orthorhombic MgTi$_2$O$_5$ (Cmcm, No. 63), temperature: 300 by Boltzmann equation in PET-MAD, on a structure that the potential relaxed and DFT didn't → mean lattice thermal conductivity at 300 K by the Boltzmann equation in a learned potential 8.01 W/(m K), lattice thermal conductivity in its best direction at 300 K by the Boltzmann equation in a learned potential 9.73 W/(m K), lattice thermal conductivity in its worst direction at 300 K by the Boltzmann equation in a learned potential 6.66 W/(m K), ratio of the best direction's lattice thermal conductivity to the worst's at 300 K by the Boltzmann equation in a learned potential 1.46, mean lattice thermal conductivity with one isotope of each element at 300 K by the Boltzmann equation in a learned potential 8.04 W/(m K), mean width of the phonons, as a share of their frequency, at 300 K by the Boltzmann equation in a learned potential 3.48 %